Compound & Space group & Case & Method & Remark & Result \\
\hline
alpha-quartz silicon(IV) oxide & P3₂21 & C(Si)-Al(Si) pair, charge -1, C1 symmetry & r2SCAN & - & shortest C–O bond length at the defect 1.323 Å; net integrated spin magnetization 0 Bohr magnetons \\
monoclinic hafnium(IV) oxide & - & Lu(Hf)-C(O) pair, charge 0, at a 3-fold site of O, C1 symmetry & HSE06 at r²SCAN's lattice & - & C–O bond length at the defect 1.463 Å \\
pristine ruthenium (0001) substrate & - & C atom (bonded to O and Ru, and to 3 Ru of the surface; one of 3 alike) of intact adsorbed tricarbonyl(2,3-dimethylbutadiene)ruthenium, coverage 0.99 per nm² & r²SCAN+rVV10 & at best metastable, as a reacted form is lower & d(C–O) 1.25 Å; d(C–Ru) 2.00 Å; smallest r(C–Ru) to a substrate atom 2.14 Å; length of the longest bond from carbon to surface ruthenium 2.28 Å; perpendicular height above the outermost heavy atom of the adsorbate-free substrate 1.6 Å \\